First-principles data

unsupported 6-cation-layer HfO2 (010) slab cleaved from the monoclinic P21/c phase, with 1 × (O replaced by 2 F) on each face per 26 Å² cell; HSE06 on r2SCAN+rVV10 geometries (remark: not checked against measurements); surface energy per unit area (mean of both faces, relative to the crystal and free HF and H2O at 0 K) 0.25 J m⁻²; excess energy over the bulk monoclinic (P21/c) polymorph and free HF and H2O molecules at 0 K 69.2 meV per cation; ΔE_rxn per O exchanged for 2 F (clean-slab reference, HF consumed, H2O formed, negative if favored) -1.938 eV; magnitude of the vacuum-level step across the film 0.00 eV; ionisation potential shift relative to the clean slab (measured from the bulk valence band maximum, averaged over the two faces) 0.08 eV
free-standing (112) slab of tetragonal (P42/nmc) Hf0.5Zr0.5O2 with 8 cation layers, indexed on a 3.6 × 3.6 × 5.2 Å cell, Hf and Zr in alternate planes, with 1 × (3 O replaced by 2 N) on each face per 37 Å² cell; PBEsol on r2SCAN+rVV10 geometries (remark: not checked against measurements; it may have no barrier to the lower form; only metastable); surface energy per unit area (mean of both faces, relative to the crystal and free NH3 and H2O at 0 K) 3.32 J m⁻²; excess energy over the bulk monoclinic (P21/c) polymorph and free NH3 and H2O molecules at 0 K 1056.3 meV per cation; magnitude of the vacuum-level step across the film 0.07 eV
RuAl (ruthenium monoaluminide) (space group Pm-3m), (5 4 -1) face, unreconstructed, vicinal to (110); LDA on rescaled PBEsol geometries (remark: not checked against measurements); surface energy per unit area 2.82 J m⁻²
freestanding (210) film of orthorhombic TiO2 (brookite, space group Pbca) with a thickness of 6 cation layers, indexed on a 9.2 × 5.4 × 5.1 Å cell, bare; one-shot HSE06 on r2SCAN+rVV10 orbitals and geometries (remark: not checked against measurements); surface energy per unit area (mean of both faces) 0.79 J m⁻²